Task: estimate the DFT (r2SCAN) result for the recoil ejection of MoCl from the surface of surface obtained by adding 1.2 Cl atoms per nm² to bare Mo(110) (kick along the outward normal to the group MoCl as a whole with ligands that it shared with its neighbours, which has 10 Mo-Mo and 2 Cl-Mo bonds to the surface and whose Mo lies 1.92 Å below the highest atom, 0.84 nm² cell at 0 K) (remark: this method missed its lab check on differences between elements' cohesive energies).
Answer: energy to remove a neutral MoCl fragment to infinity without any relaxation 8.23 eV

Task: estimate the r2SCAN+rVV10 result for HfO$_{2}$ (polar orthorhombic Pca2₁) doped with La on 6.25% of the cation sublattice and charge-balanced by vacancies on 1.56% of O sites (film orientation (001), biaxial strain 0%, alloy model: one Hf$_{30}$La$_{2}$O$_{63}$ SQS, domain state: single, tensor axes: 1 = long axis, 3 = P direction from the fluorite reference) (remark: not checked against measurements).
Answer: d33,f (clamped film, out-of-plane) -3.92 pm/V

Q: What does rev-vdW-DF2 give for the Rh(111) slab with a single Nb-for-Rh substitution at 2.2 Å depth (remark: this method missed its lab check on pure metals)?
A: The ΔE$_{sub}$ (Nb from Nb(s), Rh to Rh(s)) is -2.42 eV and the segregation energy relative to the equivalent site 4.3 Å below the surface (negative if this site is favored) is -0.55 eV.

Q: What does DFT (r2SCAN) give for Mg on Si's site at the Si core of the Frank partial of vacancy type in hexagonal SiC (P6$_{3}$mc, no. 186) (4H, 1/4[0001] Burgers vector, ⟨11-20⟩ line, (0001) fault, lowest core configuration found, one defect per 12.3 Å of dislocation line)?
A: The d$_{NN}$(Mg), bulk, q = -2 is 2.08 Å and the Löwdin atomic charge on Mg in the bulk (q = -2) is 1.58 e.